DFT results

GaAl7As8 in Pmm2 by DFT-PBEsol -> volume 22.9 Å^3/atom
Al4P2AsSb in I-4, Se substituting for P (site 1 of 2), 1 in 8 by hybrid DFT (HSE06) -> calculated max. energy gap near E_F 1.615 eV, calculated gap between the highest occupied and lowest unoccupied levels 0.000 eV
(010)-oriented AgCdAlTe3 surface in Cm, film 11.1 angstroms in thickness by PET-OMat-S (machine-learned potential) -> surface formation energy 0.20 J/m²
Au6Cu in P4/mmm, neutral point defect V_Au (10-fold site), calculated in a cell of 28 atoms by AM05 -> DOS near E_F (about ±0.4 eV) 0.286 states/eV per atom